{"formula": "low-temperature phase MnBi", "sg": "P63/mmc", "xc": "phonons alone in PBEsol, with the spins held in order, at 300 K", "remark": "relaxed again to a c axis 7% shorter than its try's", "phonon-limited mean free path of electrons at 300 K [nm]": 10.3, "phonon-limited resistivity at 300 K [μΩ cm]": 15.09, "measured": "resistivity = 55 μΩ cm (low-temperature phase, NiAs type, single crystal, 298 K)"}